Calculated properties

Calculations on orthorhombic Ti3TaSi4 in #47 ([001] axis strained uniaxially by -1.2%) with optB88-vdW yield a DOS near EF (about ±0.2 eV) of 0.573 states/eV per atom. With r2SCAN, we obtain for rhombohedral Nb3MoO6 in #146 (+1% isotropic strain within the (0001) plane) a DOS near EF (about ±0.2 eV) of 0.671 states/eV per atom, a total energy per atom referenced to zero strain of 2.113 meV per atom and a half-trace of the in-plane stress tensor (compression negative) of 3.010 GPa. In the lab, Mo (Im-3m) shows a shear modulus of 126 GPa (bcc), a Young's modulus of 343 GPa (single crystal or bulk), a C11 of 460 GPa (single crystal, 293 K, ultrasonic) and a C12 of 176 GPa (bcc). With LDA, we obtain for cubic molybdenum in #229 a DOS near EF (about ±0.2 eV) of 0.627 states/eV per atom, an average band velocity magnitude at EF of 8.069 10⁵ m/s, a shear modulus (VRH average) of 126.1 GPa, an E_VRH of 330.6 GPa, an elastic modulus C11 of 507.4 GPa and an elastic modulus C12 of 181.9 GPa. With r2SCAN, we obtain for hexagonal ordered CoP0.5As0.5 in #187 a DOS near EF (about ±0.2 eV) of 0.546 states/eV per atom and an average band velocity magnitude at EF of 5.211 10⁵ m/s. With PBEsol, we obtain for Mo3Co2Ni in Cmmm (on the lattice of Fe3Co2Ni) a DOS near EF (about ±0.2 eV) of 1.074 states/eV per atom. In the lab, Ta (Im-3m) shows a shear modulus of 68.9 GPa (293 K, isotropic aggregate), a Young's modulus of 186 GPa (wire), a C11 of 261 GPa (bcc) and a C12 of 157 GPa (cubic, single crystal, 298 K, adiabatic). With TPSS, we obtain for Ta in Im-3m a DOS near EF (about ±0.2 eV) of 1.311 states/eV per atom, an average band velocity magnitude at EF of 6.032 10⁵ m/s, a shear modulus (VRH average) of 77.32 GPa, an E_VRH of 206.5 GPa, an elastic modulus C11 of 290.1 GPa and an elastic modulus C12 of 168.3 GPa. With optB88-vdW, we obtain for hexagonal NaGaSeTe in #186 (fixed InGaSeTe cell) a DOS near EF (about ±0.2 eV) of 0.981 states/eV per atom. Calculations on orthorhombic Hf2NbTa2C5 in #44 (shear strain of +1.5% between the [100] and [001] directions) with r2SCAN (remark: doubtful: the k-mesh, or the interpolation on it, may be too coarse) yield a DOS near EF (about ±0.2 eV) of 0.287 states/eV per atom.